DFT results

Task: estimate the DFT (PBEsol) result for TiIr3O8 (space group C2/m) (+2.4% uniaxial strain along [010]).
Answer: lattice constant a 8.961 Å, lattice constant b 6.337 Å, lattice constant c 4.489 Å, density 9.805 g/cm³, mean distance to the nearest neighbour 1.957 Å and shortest distance from O to its first shell of neighbours 1.953 Å

Task: estimate the DFT (PBEsol) result for Ga2AsBi (space group P-4m2) (at 2 GPa).
Answer: density of states within about 0.2 eV of the Fermi level 0.401 states/eV per atom and mean Fermi velocity 10.36 10⁵ m/s

Task: estimate the PBEsol0 result for orthorhombic PVO4 (space group Cmcm) (-3.6% uniaxial strain along [100]) (remark: not the ground state).
Answer: magnetic moment 0.33 μB/atom

Task: estimate the DFT (PBE) result for ordered Sb0.5As1.5Ga (space group Imm2).
Answer: volume 26.0 Å³/atom

Task: estimate the DFT (PBEsol) result for TiMoH (space group Amm2) (-2.4% biaxial strain in the (001) plane).
Answer: longest distance from H to its first shell of neighbours 1.817 Å and strain normal to the (001) plane 1.983 %

Q: What does MACE-MPA-0 (machine-learned potential) give for ordered Si0.5Sn0.5 (space group R-3m)?
A: The lowest optical phonon at the zone centre (negative if imaginary) is 67.71 cm⁻¹.

Task: estimate the DFT (PBE) result for W2Co2CuAl3 (space group Pmmm) (+0.75% biaxial strain in the (100) plane).
Answer: lattice constant a 3.600 Å, lattice constant b 4.032 Å, lattice constant c 7.446 Å, density 9.680 g/cm³, mean distance to the nearest neighbour 2.568 Å and shortest distance from W to its first shell of neighbours 2.555 Å

Q: What does GFN1-xTB (tight binding) give for zirconium(IV) selenide (space group P-3m1) (at 3 GPa) (remark: doubtful: it relaxed to a cell whose proportions differ from the given one's by over 8%)?
A: The volume is 23.0 Å³/atom.

Task: estimate the DFT (PBE) result for orthorhombic palladium monogermanide (+1% uniaxial strain along [100], other dimensions held).
Answer: density of states within about 0.2 eV of the Fermi level 0.278 states/eV per atom, energy relative to the unstrained cell 0.597 meV/atom and uniaxial stress, positive in tension 1.564 GPa

Task: estimate the DFT (PBEsol) result for In2GaAlO6 (space group R3) (+3% biaxial strain in the (0001) plane).
Answer: volume 11.2 Å³/atom

Task: estimate the DFT (PBE) result for BaSrRuO4 (space group I4mm).
Answer: volume 14.8 Å³/atom

Q: What does rev-vdW-DF2 give for Sn2AsI (space group Pmc21) (-2.4% uniaxial strain along [001])?
A: The density of states within about 0.2 eV of the Fermi level is 0.215 states/eV per atom, the energy relative to the unstrained cell is 1.711 meV/atom and the uniaxial stress, positive in tension is -0.725 GPa.

Task: estimate the WC result for RuH3 (space group R-3c).
Answer: magnetic moment 0.00 μB/atom

Task: estimate the PET-MAD-S 1.6 (machine-learned potential) result for Au2Na (space group Fd-3m) (on the lattice of Au2Bi).
Answer: shear modulus (Hill average) 20.03 GPa, Young's modulus (Hill average) 53.69 GPa, elastic constant C11 73.29 GPa, elastic constant C12 47.51 GPa, elastic constant C44 26.91 GPa and Poisson's ratio (Hill average) 0.341

Q: What does DFT (PBE) give for praseodymium oxide bromide (space group P4/nmm)?
A: The density is 5.520 g/cm³, the mean distance to the nearest neighbour is 2.636 Å, the lattice constant a is 3.976 Å, the lattice constant c is 9.010 Å and the mean distance from the Br site to its 18 nearest neighbours is 3.846 Å.
As measured, it has a = 4.071, c = 7.487 Å.

Q: What does SevenNet-l3i5 (machine-learned potential) give for ZrMoS5 (space group Pm) (at 2 GPa) (remark: doubtful: it relaxed to a cell whose proportions differ from the given one's by over 8%)?
A: The volume is 22.5 Å³/atom.